Calculated properties

r2SCAN gives NiNb2Si2 [C2/m] an interband ε2 at 0.5 eV of 68, an interband ε2 at 0.75 eV of 46, an interband ε2 at 1 eV of 39, an interband ε2 at 1.25 eV of 29, an interband ε2 at 1.5 eV of 27 and an interband ε2 at 2 eV of 22. r2SCAN predicts that GaZrPd2 [Pmmn] has an interband ε2 at 0.5 eV of 36, an interband ε2 at 0.75 eV of 30, an interband ε2 at 1 eV of 25, an interband ε2 at 1.25 eV of 22, an interband ε2 at 1.5 eV of 24 and an interband ε2 at 2 eV of 24.